compound, symmetry, theory, result
C5H14N2O7Se2V, "P21, monoclinic", r2SCAN+rVV10, effective mass of electrons along the crystallographic b axis 22 m_e; electron m* at 8° relative to the a–b plane normal 44 m_e
Bi25GaO39 (bismuth gallium oxide), "P1, triclinic", r2SCAN, electron mass 10° off the [1−1−1] direction 0.78 m_e; electron mass in a direction 20° away from the perpendicular to the b–c plane 1.0 m_e; electron mass 27° off the [01−1] direction 1.1 m_e